Computed values

| compound | symmetry | functional | result |
|---|---|---|---|
| ScInCrCl6 | C2 | r²SCAN+U+rVV10 | magnetic moment at the Cr site 3.45 μ_B |
| orthorhombic Mo-Ni-Rh compound MoNiRh2 | Pmmn | DFT-r2SCAN | heat of formation -0.2 eV/atom |